DFT results

At the r²SCAN+rVV10 level, the reaction WF6 → WF5* + F* at a full inhibitor layer of bis(dimethylamino)dimethylsilane (bound by SiMe2(NMe2)2 → SiC4H12N* + C2H6N*; 1.3 per nm²) on pristine W(110) (in-plane cell area 1.48 nm²) (remark: the inhibitors move aside, over an unknown barrier) shows a shorter reacting W-F distance at the transition state of 2.19 Å, a longer of the two W-F distances involved in the reaction at the transition state of 2.64 Å and a d(W–W) of the reacting atoms at the TS of 2.80 Å.